Formula  Case  Theory  Remark  N-Si distance in the transition state (breaking bond) [Å]  Magnitude of the transition state's imaginary frequency (rigid slab) [cm-1]  Net Bader charge on the adsorbate in the transition state [e]  Zero-point correction to the forward barrier [eV]
the reaction SiH3N(CH3)2* → N(CH3)2* + SiH3* on Si-terminated tetragonal WSi2(112) precovered with 14.5 Si per nm²  1.24 nm² cell  rev-vdW-DF2  the search may have missed a lower arrangement of the layer  2.48  147  -0.43  -0.06
SiF2N(CH3)2(ads) → N(CH3)2(ads) + SiF2(ads) on ZrSi2(021) (Si termination, axis order c < a < b)  -  rev-vdW-DF2  -  2.88  116  -0.91  -0.05